Simulation summary

According to PBEsol on HSE06 geometries, the germanium–nitrogen complex (Ge_Ga–N_i) in gallium mononitride (charge +1, spin 1/2, about C1 symmetry, nucleus: Ga with 4 N at 1.90 to 1.93 Å, 1.9 Å from the atom with the most spin) has a ⁶⁹Ga quadrupole coupling constant of 23.2 MHz and a local spin population from Voronoi analysis of 0.015 electrons.
At the DD-PBE0 on HSE06 geometries level, a platinum atom occupying a gallium lattice site (PtGa) in β-gallium sesquioxide (space group C2/m) (charge 0, spin 1/2, on the Ga site with 6 O at a mean 2.00 Å, about C1 symmetry, nucleus: Ga with 6 O at 1.94 to 2.06 Å, 3.1 Å from the atom with the most spin) (remark: the sign means little, as η is near 1) shows a ⁶⁹Ga quadrupole coupling constant of 6.81 MHz.